crystal	symmetry	case	functional	result
In2PSb	P3m1	-	PET-OMAD-S (machine-learned potential)	volume 29.8 Å³/atom
BaCaHf2O6	P4/mmm	on the lattice of BaSrHf2O6	HSE06@PBE	calculated smallest direct gap 5.716 eV